Simulation summary

orthorhombic Er3Cu4Si4 [Immm, orthorhombic] | r2SCAN | ⟨q_Bader⟩(Er) 1.57 e | ⟨q_Bader⟩(Cu) -0.33 e | ⟨q_Bader⟩(Si) -0.85 e
monoclinic Sr3Sc2Bi4 [C2/m, monoclinic] | r2SCAN | r2SCAN band gap before spin-orbit correction 0.55 eV
tetragonal Ba2Au5In3 [P-4m2, tetragonal] | r2SCAN | shortest Au–In distance 2.69 Å | shortest Au–Au distance 2.82 Å | shortest In–In distance 2.86 Å | shortest Ba–Au distance 3.49 Å
triclinic Th(HSO4)2(SO4) [P-1, triclinic] | r2SCAN | electron effective mass along an axis tilted 28 degrees from [11−1] 46 m0
triclinic C14H18Cl2N2Pd [P-1, triclinic] | r²SCAN+rVV10 shifted to the HSE06 gap | RI at 589 nm (vibration direction 27° from b) 1.69 | index of refraction at 589 nm for light polarized 51° from the c-axis 1.83 | RI at 589 nm (vibration direction 38° from a) 1.90
monoclinic Hg3SbBr3 [Pm, monoclinic] | r²SCAN+rVV10 | volume per atom 33.6 Å³ per atom
orthorhombic Sc4SbP2 [Cmcm, orthorhombic] | r2SCAN | Sc 3d projected DOS at the Fermi level (states/eV per Sc atom) 0.90 | Sb 5s projected DOS at the Fermi level (states/eV per Sb atom) 0.004 | Sb 5p projected DOS at the Fermi level (states/eV per Sb atom) 0.090 | P 3p projected DOS at the Fermi level (states/eV per P atom) 0.061
tetragonal TiTaSe [P4/nmm, tetragonal] | r²SCAN+rVV10 | average interband dielectric loss factor ε″ over the 800–2500 nm band 23
rhombohedral Li2AgAsI6 [R3, rhombohedral] | r²SCAN+rVV10 | shortest As–I distance 2.88 Å | shortest Li–I distance 2.93 Å | shortest Ag–I distance 2.94 Å
orthorhombic FrCuUTe3 [Cmcm, orthorhombic] | r²SCAN+rVV10 | effective mass of electrons along the crystallographic c axis 1.6 m0 | a-axis electron effective mass 1.8 m0
tetragonal Ta4Co5Sb5 [I-4, tetragonal] | r2SCAN | calculated Eg^dir 1.44 eV | calculated Eg (with SOC) 1.21 eV
rhombohedral BaRuO5 [R-3c, rhombohedral] | r²SCAN + spin-orbit coupling | spin splitting ΔEVB 0.00 meV | spin-splitting parameter α of the valence band 0.00 eV Å | SOC-induced conduction-band spin splitting 0.00 meV | CB spin-splitting coefficient α 0.00 eV Å
orthorhombic Pt2Cu5Ge [Pbam, orthorhombic] | r2SCAN | shortest Pt–Ge distance 2.54 Å | shortest Cu–Cu distance 2.58 Å
cubic YCu7O12 [Im-3, cubic] | r2SCAN | hydrostatic pressure coefficient of the energy gap 2.1 meV/GPa | calculated V(dE_g/dV) -0.44 eV | calculated derivative of the smallest direct gap with respect to ln V -1.20 eV | volume scaling exponent of the magnetic moment 0.24 | bulk modulus B 210 GPa
Mg5PdPt6 [Immm] | r2SCAN | volume per atom 15.4 Å³ per atom
cubic AgCu3Cr4O12 [Im-3, cubic] | r²SCAN+U | modulus of elasticity in shear 103 GPa | E 269 GPa | Poisson coefficient 0.30 | D_calc 6.13 g/cm^3 | bulk modulus B 226 GPa | AU 0.03
tetragonal HfZr3Sb2 [P-4m2, tetragonal] | r2SCAN | shortest Hf–Zr distance 2.89 Å | shortest Zr–Sb distance 2.94 Å
CuAuSi [F-43m] | r2SCAN | imaginary part of the interband dielectric function at 3 eV 4.5 | imaginary part of the interband dielectric function at 5 eV 4.5
cubic Ca4Mg4Ru3H22 [P-43m, cubic] | r²SCAN + spin-orbit coupling | spin splitting ΔEVB 6 meV | SOC-induced conduction-band spin splitting 0.00 meV
monoclinic Au4In2Si [P2_1/m, monoclinic] | r2SCAN | N(EF) with SOC 0.31 per eV per atom
rhombohedral Cs2Rb2BeSb2 [R-3m, rhombohedral] | r²SCAN+rVV10 | ΔE_hull 6 meV atom⁻¹ | atomisation energy per atom 2.31 eV atom⁻¹ | D_calc 3.53 g/cm^3 | energy of formation including the spin-orbit interaction -0.498 eV atom⁻¹
tetragonal Y2Rh3ZnSi4 [P-4m2, tetragonal] | r2SCAN | n(Si 3p) per atom summed over filled states 2.9 | silicon 3p band centre (filled states only, Fermi level at zero) -3.58 eV
monoclinic Bi2WO6 (BWO) [C2/m, monoclinic] | r2SCAN | effective mass of electrons 2.20 m0
Sr3Cr2NbO9 [P-3m1] | r²SCAN + spin-orbit coupling | magnetocrystalline anisotropy coefficient 0.36 MJ/m³ | magnetocrystalline anisotropy energy 0.20 meV per magnetic atom